1. Cu(hfac)(vtms)/H₂O₂ thermal ALD of Cu on Cu(111), doses: 10 Pa for 2 s then 100 Pa for 10 s, with 5 s purges, hfac: hexafluoroacetylacetonate, vtms: vinyltrimethylsilane, SiC5H12: a mean-field microkinetic model on r2SCAN+rVV10//rev-vdW-DF2 (worse than guessing on published processes) (remark: this model missed its lab check; a ligand's loss in the gas isn't simulated, so a lack of growth or a window may be false; the model has no sink for the precursor's carbon, so any that stays limits growth; saturation is unsure, as dense layers rebuild the surface; self-limited growth) net Cu atom uptake per ALD cycle at 300 °C 0.74 atoms/nm², net Cu atom uptake per ALD cycle at 400 °C 1.3 atoms/nm²